Computed values

[r2SCAN+rVV10] (111)-oriented BaF2 surface, reaction Ba* + 2 F* + 2 HCOOH(g) → Ba vacancy + Ba(HCOO)2(g) + 2 HF(g) at a top Ba atom (originally bonded to 7 F), lateral cell area of 1.48 nm² (remark: this method missed its lab check on which materials etch): total reaction energy per atom removed = 5.59 eV
[rev-vdW-DF2//r2SCAN+rVV10] crystalline SrF2 in Fm-3m, etch reaction SrF2(s) + en(g) → SrF2(en)(g) (en = ethylenediamine) (remark: only r2SCAN+rVV10 has a lab check's verdict): total reaction energy per atom removed = 2.85 eV
[rev-vdW-DF2//r2SCAN+rVV10] (10-10)-oriented LaCl3 surface, reaction La* + 3 Cl* + 3 Hacnac(g) → La vacancy + La(acnac)3(g) + 3 HCl(g) (acnac = 4-iminopent-2-en-2-olate) at a top La atom (originally bonded to 8 Cl), lateral cell area of 1.96 nm² (remark: r2SCAN+rVV10 missed its lab check on which materials etch): total reaction energy per atom removed = 4.84 eV
[ωB97M-V//r2SCAN+rVV10] sixfold-coordinated site on GaF3(01-12), reaction Ga* + 3 F* + 3 Sn(acac)2(g) → Ga vacancy + Ga(acac)3(g) + 3 SnF(acac)(g) at a top Ga atom (originally bonded to 6 F), lateral cell area of 2.01 nm² (remark: r2SCAN+rVV10 missed its lab check on which materials etch): total reaction energy per atom removed = 2.57 eV
[HSE06-D3(BJ)//r2SCAN+rVV10] (110)-oriented MgF2 surface, reaction Mg* + 2 F* + CH3CN(g) → Mg vacancy + MgF2(CH3CN)(g) at a top Mg atom (originally bonded to 5 F), lateral cell area of 1.58 nm² (remark: not checked against measurements): total reaction energy per atom removed = 4.89 eV
[rev-vdW-DF2//r2SCAN+rVV10] bulk CuCl in F-43m, etch reaction CuCl(s) + HI(g) → CuI(g) + HCl(g) (remark: only r2SCAN+rVV10 has a lab check's verdict): total reaction energy per atom removed = 1.79 eV
[HSE06-D3(BJ)//r2SCAN+rVV10] (0001) surface of fluorinated α-Al2O3, 10.2 F atoms/nm², reaction Al* + 3 F* + Hacnac(g) → Al vacancy + AlF2(acnac)(g) + HF(g) (acnac = 4-iminopent-2-en-2-olate) at a top Al atom (originally bonded to 3 F and 3 O), for a reconstructed variant of the surface, lateral cell area 1.37 nm² (remark: r2SCAN+rVV10 missed its lab check on which materials etch; the surface has many rebuilt forms, and lower ones may exist): total reaction energy per atom removed = 3.47 eV
[RPBE//r2SCAN+rVV10] chlorinated (-111) facet of m-HfO2 carrying 9.2 Cl per square nanometre, reaction Hf* + 4 Cl* + Hacnac(g) → Hf vacancy + HfCl3(acnac)(g) + HCl(g) (acnac = 4-iminopent-2-en-2-olate) at a top Hf atom (originally bonded to 4 O and 3 Cl), lateral cell area of 1.31 nm² (remark: r2SCAN+rVV10 missed its lab check on which materials etch; includes the strain of a crowded layer; may include a rearrangement of the surface): total reaction energy per atom removed = -2.52 eV
[HSE06-D3(BJ)//r2SCAN+rVV10] fluorinated m-ZrO2(-111) with 18.0 F/nm², reaction Zr* + 4 F* + 3 Sn(acac)2(g) → Zr vacancy + ZrF(acac)3(g) + 3 SnF(acac)(g) at a top Zr atom (originally bonded to 6 F; already out on the surface, 6.4 Å from its lattice site), for a reconstructed variant of the surface, lateral cell area 1.33 nm² (remark: r2SCAN+rVV10 missed its lab check on which materials etch; the surface has many rebuilt forms, and lower ones may exist; the surface is metastable, as it has a lower form): total reaction energy per atom removed = 1.63 eV
[HSE06-D3(BJ)//r2SCAN+rVV10] β-ZrF4(100) plus one ZrF4 formula unit, reaction Zr* + 4 F* + 2 THF(g) → ZrF4(THF)2(g) at the added Zr atom (originally bonded to 6 F), lateral cell area of 1.54 nm² (remark: not checked against measurements): total reaction energy per atom removed = -0.08 eV
[ωB97M-V//r2SCAN+rVV10] ZnF2(110), reaction Zn* + 2 F* + 2 CH3CN(g) → Zn vacancy + ZnF2(CH3CN)2(g) at a top Zn atom (originally bonded to 5 F), 1.65 nm² cell (remark: not checked against measurements): total reaction energy per atom removed = 2.74 eV
[HSE06-D3(BJ)//r2SCAN+rVV10] fluorinated (110) surface of rutile SnO2 bearing 9.3 F atoms per nm², reaction Sn* + 4 F* + 3 Zn(C2H5)2(g) → Sn vacancy + SnF(C2H5)3(g) + 3 ZnF(C2H5)(g) at a top Sn atom (originally bonded to 5 O and 1 F), lateral cell area of 1.29 nm² (remark: r2SCAN+rVV10 missed its lab check on which materials etch; sensitive to the slab's thickness): total reaction energy per atom removed = 3.88 eV
[ωB97M-V//r2SCAN+rVV10] InF3(01-12), reaction In* + 3 F* + 2 CH3CN(g) → In vacancy + InF3(CH3CN)2(g) at a top In atom (originally bonded to 6 F), 1.17 nm² cell (remark: not checked against measurements): total reaction energy per atom removed = 3.11 eV
[HSE06-D3(BJ)//r2SCAN+rVV10] (0001)-oriented LaF3 surface, reaction La* + 3 F* + 2 H2O(g) → La vacancy + LaF(OH)2(g) + 2 HF(g) at a top La atom (originally bonded to 9 F), lateral cell area of 1.33 nm² (remark: r2SCAN+rVV10 missed its lab check on which materials etch): total reaction energy per atom removed = 7.25 eV
[rev-vdW-DF2//r2SCAN+rVV10] crystalline ScF3 in Pm-3m, etch reaction ScF3(s) + CF3COOH(g) → ScF2(CF3COO)(g) + HF(g) (remark: only r2SCAN+rVV10 has a lab check's verdict): total reaction energy per atom removed = 2.97 eV